Compound, Symmetry, Method, Wavelength (dip in reflectance) [nm], Reflectance (dip in reflectance) [%]
Hf2TaPt9, P4/mmm, r2SCAN, 540, 52
erbium palladium antimonide (Er₃Pd₈Sb₄), Fm-3m, r2SCAN, 480, 39
Hf-Ni-Pd compound HfNi₄Pd, F-43m, r2SCAN, 410, 43
Sc5Rh4Cu, P4/mmm, r2SCAN, 410, 28